Formula & System & Theory & Remark & Cl 2p3/2 BE (vs. E_vac of the adsorbate-free surface, one-point calibration to experiment) [eV] \\
\hline
hydroxylated monoclinic HfO2(-111), with 2.3 terminal OH and 2.3 bridging OH per nm² & Cl atom (bonded to In, and to Hf of the surface; one of 2 alike) of intact adsorbed InCl3, coverage 0.76 per nm² & HSE06 ΔSCF on r2SCAN+rVV10 geometries & its lab check passed, but had no case like this & 203.76 \\